At the PET-OMAD-S+D3(BJ) (machine-learned potential) level, a 2D slab of BiInSeTe2 (2L, θ = 180°, Te atop Se) shows a binding energy of the two layers of 0.665 J/m².
At the LDA level, a 2D slab of WSe2 (untwisted bilayer, Se facing a hollow of the other layer) shows a binding energy of the two layers of 0.201 J/m².
At the PBEsol level, IrCo2Pt [C2/m] shows a formation energy of 0.04 eV/atom.
According to SCAN, a sheet of PbI2 (two layers, parallel, I over a deeper I) has a calculated band gap of 2.73 eV.
At the r2SCAN level, HCaOCl [P63mc] (remark: doubtful) shows a hole mass (harmonic mean over directions) of 1.469 m_e.
According to r2SCAN, CuAu-ordered Ga2PAs has a bulk modulus of 80 GPa.
According to PBE+D3(BJ), W2ReMoSe8 [P-6m2] (superlattice with a 2 + 2 repeat) has a density of states within about 0.4 eV of the Fermi level of 0.257 states/eV per atom, a spin polarisation near the Fermi level of 12.07 % and a largest spin moment on one atom of 0.275 μB.
According to PBEsol, MoWB8 [Pmmm] (superlattice with a 1 + 1 repeat) has a mean distance from Mo to its 12 nearest neighbours of 2.271 Å.
According to optB88-vdW, a sheet of PbTl2GeTe2 (two layers, parallel, Te over Tl) has a density of states within about 0.2 eV of the Fermi level of 0.144 states/eV per atom and a binding energy of the two layers of 0.323 J/m².
At the LDA level, Co4NiCu3 [P2] shows a density of states within about 0.4 eV of the Fermi level of 1.147 states/eV per atom, a spin polarisation near the Fermi level of -64.96 % and a largest spin moment on one atom of 1.574 μB.
At the LDA level, HfFeNi [P-4m2] (superlattice with a 2 + 2 repeat) shows a density of states within about 0.4 eV of the Fermi level of 1.005 states/eV per atom, a spin polarisation near the Fermi level of -23.61 % and a largest spin moment on one atom of 1.572 μB.
According to PBE+D3(BJ), a sheet of Bi2Te3 (two layers, parallel, Te over a deeper Te) has an ionization potential of 4.95 eV.
At the SevenNet-0 (machine-learned potential) level, BaSrHfSnO6 [R-3m] (superlattice with a 2 + 2 repeat) shows a formation energy of -2.83 eV/atom.
According to LDA, TiCl4 [P2/c] has a formation energy of -1.83 eV/atom.
At the PBE level, AuSn2Sb2 [Pban] (superlattice with a 2 + 2 repeat) shows a formation energy of 0.02 eV/atom.
According to PBEsol+D3(BJ), a 2D slab of InSe (2L, parallel orientation, Se eclipsing Se) has an ionization potential of 5.58 eV.